Computed values

[r2SCAN+rVV10] shorted FeCAP made of (001)-oriented Pca21 ZrO₂ and Al(111) electrodes, 8 cation planes thick, fcc Al strained to fit the film, abrupt single-domain model, polarization counted from cubic fluorite (remark: the same calculation in HSE06 missed its lab check; the electrode is strained by up to 6.5%): electron barrier (interface that the polarization points away from) = 1.38 eV, electron barrier (interface that the polarization points toward) = 1.45 eV, hole barrier (interface that the polarization points away from) = 2.99 eV, hole barrier (interface that the polarization points toward) = 2.92 eV
[PBEsol with a finer k-mesh on r2SCAN+rVV10 geometries] a shorted capacitor of tetragonal (P4mm) KNbO3 (001) between VO2-ended SrVO3(001) electrodes, 17 cation planes thick, ending in KO, cubic perovskite SrVO3 strained to fit the film, abrupt single-domain model (remark: the same calculation in HSE06 missed its lab check; sensitive to the k-mesh; sensitive to spin; carriers spilled into the film in r2SCAN+rVV10, so barriers and fields reflect a pinned band edge, not the interface): electron barrier (interface that the polarization points away from) = -0.01 eV, electron barrier (interface that the polarization points toward) = -0.10 eV, hole barrier (interface that the polarization points away from) = 1.56 eV, hole barrier (interface that the polarization points toward) = 1.65 eV
[HSE06 band edges on the r2SCAN+rVV10 line-up] ferroelectric t-PbTiO₃(001) (P4mm) between (001)-oriented platinum plates with no voltage across them, 21 cation planes thick, ending in PbO, fcc Pt strained to fit the film, abrupt single-domain model (remark: this method missed its lab check): electron barrier (interface that the polarization points away from) = 1.73 eV, electron barrier (interface that the polarization points toward) = 1.39 eV, hole barrier (interface that the polarization points away from) = 1.20 eV, hole barrier (interface that the polarization points toward) = 1.54 eV
[PBEsol with a finer k-mesh on r2SCAN+rVV10 geometries] shorted FeCAP made of (001)-oriented Pca21 Hf₀.₅Zr₀.₅O₂ and Mo(110) electrodes, 8 cation planes thick, ordered alloy, bcc Mo strained to fit the film, abrupt single-domain model, polarization counted from cubic fluorite, with 1/2 O removed for each outermost cation at its top interface, polarized toward the top interface (remark: the same calculation in HSE06 missed its lab check): electron barrier (interface that the polarization points away from) = 1.36 eV, electron barrier (interface that the polarization points toward) = 0.79 eV, hole barrier (interface that the polarization points away from) = 2.68 eV, hole barrier (interface that the polarization points toward) = 3.24 eV
[r2SCAN+rVV10] shorted FeCAP made of (001)-oriented Pca21 Hf₀.₅Zr₀.₅O₂ and W(111) electrodes, 8 cation planes thick, ordered alloy, bcc W strained to fit the film, abrupt single-domain model, polarization counted from cubic fluorite (remark: the same calculation in HSE06 missed its lab check; the electrode is strained by up to 6.7%): electron barrier (interface that the polarization points away from) = 1.57 eV, electron barrier (interface that the polarization points toward) = 2.18 eV, hole barrier (interface that the polarization points away from) = 3.06 eV, hole barrier (interface that the polarization points toward) = 2.45 eV
[r2SCAN+rVV10] shorted FeCAP made of (111)-oriented Pca21 Hf₀.₅Zr₀.₅O₂ and Ru(0001) electrodes, 6 cation planes thick, ordered alloy, hcp Ru strained to fit the film, abrupt single-domain model, polarization counted from cubic fluorite, with 1/2 O added and 1/2 H added for each outermost cation at its top interface, polarized away from the top interface (remark: the same calculation in HSE06 missed its lab check): electron barrier (interface that the polarization points away from) = 2.33 eV, electron barrier (interface that the polarization points toward) = 2.08 eV, hole barrier (interface that the polarization points away from) = 2.26 eV, hole barrier (interface that the polarization points toward) = 2.51 eV
[TASK on r2SCAN+rVV10 geometries] shorted FeCAP made of (001)-oriented Pca21 Hf₀.₅Zr₀.₅O₂ and (111)-oriented, titanium-terminated TiN electrodes, 8 cation planes thick, ordered alloy, rock-salt TiN strained to fit the film, abrupt single-domain model, polarization counted from cubic fluorite, with 1/2 N added for each outermost cation at its top interface, polarized away from the top interface (remark: the same calculation in HSE06 missed its lab check; the film became distorted at an interface): electron barrier (interface that the polarization points away from) = 1.35 eV, electron barrier (interface that the polarization points toward) = 0.61 eV, hole barrier (interface that the polarization points away from) = 3.96 eV, hole barrier (interface that the polarization points toward) = 4.69 eV
[RPBE on r2SCAN+rVV10 geometries] wurtzite Al₀.₆₇Sc₀.₃₃N(0001) film sandwiched between two Al(111) electrodes under short-circuit boundary conditions, 8 cation planes thick, ordered alloy with zigzag chains of the rarer cation, fcc Al strained to fit the film, abrupt single-domain model, with 1/3 N removed and 1/3 O added for each outermost cation at its top interface, polarized away from the top interface (remark: the same calculation in HSE06 missed its lab check): electron barrier (interface that the polarization points away from) = 0.74 eV, electron barrier (interface that the polarization points toward) = 0.98 eV, hole barrier (interface that the polarization points away from) = 2.24 eV, hole barrier (interface that the polarization points toward) = 2.01 eV
[r2SCAN+rVV10] a shorted capacitor of wurtzite Al0.67Sc0.33N (0001) between Ti-ended TiN(111) electrodes, 8 cation planes thick, ordered alloy with zigzag chains of the rarer cation, rock-salt TiN strained to fit the film, abrupt single-domain model, with 1/3 N removed for each outermost cation at its top interface, polarized away from the top interface (remark: the same calculation in HSE06 missed its lab check; the electrode is strained by up to 5.6%): electron barrier (interface that the polarization points away from) = 0.43 eV, electron barrier (interface that the polarization points toward) = 1.81 eV, hole barrier (interface that the polarization points away from) = 2.96 eV, hole barrier (interface that the polarization points toward) = 1.58 eV
[LDA on r2SCAN+rVV10 geometries] a shorted capacitor of polar (Pca21) Hf0.5Zr0.5O2 (001) between Ni(110) electrodes, 8 cation planes thick, ordered alloy, fcc Ni strained to fit the film, abrupt single-domain model, polarization counted from cubic fluorite (remark: the same calculation in HSE06 missed its lab check): electron barrier (interface that the polarization points away from) = 1.63 eV, electron barrier (interface that the polarization points toward) = 2.14 eV, hole barrier (interface that the polarization points away from) = 2.37 eV, hole barrier (interface that the polarization points toward) = 1.86 eV
[PBEsol on r2SCAN+rVV10 geometries] wurtzite Al₀.₆₇Sc₀.₃₃N(0001) film sandwiched between two Pt(110) electrodes under short-circuit boundary conditions, 8 cation planes thick, ordered alloy with zigzag chains of the rarer cation, fcc Pt strained to fit the film, abrupt single-domain model (remark: the same calculation in HSE06 missed its lab check; the electrode is strained by up to 6.5%): electron barrier (interface that the polarization points away from) = 1.64 eV, electron barrier (interface that the polarization points toward) = 1.50 eV, hole barrier (interface that the polarization points away from) = 1.08 eV, hole barrier (interface that the polarization points toward) = 1.22 eV
[PBEsol on r2SCAN+rVV10 geometries] WSi₂(110)/FE-ZrO₂(001) (Pca2_1)/WSi₂(110) junction at zero bias (short circuit), 8 cation planes thick, tetragonal WSi2 strained to fit the film, abrupt single-domain model, polarization counted from cubic fluorite (remark: the same calculation in HSE06 missed its lab check; the electrode is strained by up to 7.2%): electron barrier (interface that the polarization points away from) = 1.14 eV, electron barrier (interface that the polarization points toward) = 1.76 eV, hole barrier (interface that the polarization points away from) = 2.72 eV, hole barrier (interface that the polarization points toward) = 2.11 eV
[spin-polarized r2SCAN+rVV10 on geometries relaxed without spin] wurtzite-type AlN(0001) capacitor with C-terminated TiC(111) electrodes at zero bias, 8 cation planes thick, rock-salt TiC strained to fit the film, abrupt single-domain model (remark: the same calculation in HSE06 missed its lab check): electron barrier (interface that the polarization points away from) = 1.36 eV, electron barrier (interface that the polarization points toward) = 4.02 eV, hole barrier (interface that the polarization points away from) = 3.64 eV, hole barrier (interface that the polarization points toward) = 0.98 eV
[spin-polarized r2SCAN+rVV10 on geometries relaxed without spin] a shorted capacitor of tetragonal (P4mm) PbTiO3 (001) between SrO-ended SrRuO3(001) electrodes, 17 cation planes thick, ending in TiO2, at -2% biaxial strain, cubic perovskite SrRuO3 strained to fit the film, abrupt single-domain model (remark: the same calculation in HSE06 missed its lab check; sensitive to spin; carriers spilled into the film in r2SCAN+rVV10, so barriers and fields reflect a pinned band edge, not the interface): electron barrier (interface that the polarization points away from) = 1.52 eV, electron barrier (interface that the polarization points toward) = -0.44 eV, hole barrier (interface that the polarization points away from) = 0.44 eV, hole barrier (interface that the polarization points toward) = 2.41 eV
[r2SCAN+rVV10] wurtzite AlN(0001) film sandwiched between two Pt(111) electrodes under short-circuit boundary conditions, 6 cation planes thick, fcc Pt strained to fit the film, abrupt single-domain model (remark: the same calculation in HSE06 missed its lab check; the film is so thin that its interfaces distort its middle; an electrode reconstructed): electron barrier (interface that the polarization points away from) = 3.49 eV, electron barrier (interface that the polarization points toward) = 3.52 eV, hole barrier (interface that the polarization points away from) = 1.43 eV, hole barrier (interface that the polarization points toward) = 1.41 eV
[PBEsol with a finer k-mesh on r2SCAN+rVV10 geometries] wurtzite GaN(0001) thin film sandwiched between MoSi₂(110) electrodes under short-circuit conditions, 8 cation planes thick, tetragonal MoSi2 strained to fit the film, single domain (remark: the same calculation in HSE06 missed its lab check; the electrode is strained by up to 5.8%; an electrode reconstructed; an interface reacted; in GaN, electron barriers came out too high and hole barriers too low): electron barrier (interface that the polarization points away from) = 0.51 eV, electron barrier (interface that the polarization points toward) = 1.07 eV, hole barrier (interface that the polarization points away from) = 1.39 eV, hole barrier (interface that the polarization points toward) = 0.82 eV
[RPBE on r2SCAN+rVV10 geometries] ferroelectric t-BaTiO₃(001) (P4mm) between (001)-oriented platinum plates with no voltage across them, 9 cation planes thick, ending in BaO, fcc Pt strained to fit the film, abrupt single-domain model (remark: the same calculation in HSE06 missed its lab check; the film is so thin that its interfaces distort its middle): electron barrier (interface that the polarization points away from) = 0.51 eV, electron barrier (interface that the polarization points toward) = 0.73 eV, hole barrier (interface that the polarization points away from) = 1.41 eV, hole barrier (interface that the polarization points toward) = 1.19 eV
[PBEsol with a finer k-mesh on r2SCAN+rVV10 geometries] short-circuited capacitor of tetragonal P4mm PbTiO₃(001) with Ir-terminated IrAl(001) electrodes, 17 cation planes thick, ending in PbO, CsCl-type IrAl strained to fit the film, abrupt single-domain model (remark: the same calculation in HSE06 missed its lab check; the electrode is strained by up to 8.3%; sensitive to the k-mesh): electron barrier (interface that the polarization points away from) = 0.66 eV, electron barrier (interface that the polarization points toward) = 0.70 eV, hole barrier (interface that the polarization points away from) = 1.02 eV, hole barrier (interface that the polarization points toward) = 0.99 eV
[PBEsol with a finer k-mesh on r2SCAN+rVV10 geometries] wurtzite-type GaN(0001) capacitor with Ti-terminated TiC(111) electrodes at zero bias, 8 cation planes thick, rock-salt TiC strained to fit the film, abrupt single-domain model (remark: the same calculation in HSE06 missed its lab check; a band edge is near the Fermi level in r2SCAN+rVV10, so carriers may spill into the film; in GaN, electron barriers came out too high and hole barriers too low): electron barrier (interface that the polarization points away from) = -0.09 eV, electron barrier (interface that the polarization points toward) = 0.69 eV, hole barrier (interface that the polarization points away from) = 2.00 eV, hole barrier (interface that the polarization points toward) = 1.21 eV